Simulation summary

According to DD-PBE0 on HSE06 geometries, Cr on C's site in C (Fd-3m) (charge 0, spin 1, about Td symmetry, nucleus: C with 4 C at 1.50 to 1.56 Å, 2.57 Å from the atom with the most spin, mean of 12 alike) has an isotropic ¹³C hyperfine coupling a of 13.6 MHz, an axial ¹³C hyperfine coupling b (A∥ = a + 2b) of 1.61 MHz and a net spin on the atom (in its Voronoi cell) of 0.016 electrons.